First-principles data

r2SCAN on HSE06 geometries run on wurtzite AlN in P6_3mc, N-site O adjacent to N-site S, charge +1, spin 1/2, about C1 symmetry, nucleus: Al with 3 N at 1.88 to 1.91 Å and 1 O at 2.04 Å, 2.69 Å from the atom with the most spin (remark: this charge is never the stable one) finished: ²⁷Al C_Q = 11.7 MHz, Voronoi atomic spin population ρ = 0.168 electrons
r2SCAN on HSE06 geometries run on theta-Al2O3, Al vacancy adjacent to H in an interstitial position, charge -1, spin 1/2, on the Al site with 4 O at a mean 1.77 Å, about Cs symmetry, nucleus: Al with 4 O at 1.75 to 1.80 Å, 3.13 Å from the atom with the most spin, mean of 2 alike finished: ²⁷Al C_Q = 5.55 MHz, Voronoi atomic spin population ρ = -0.001 electrons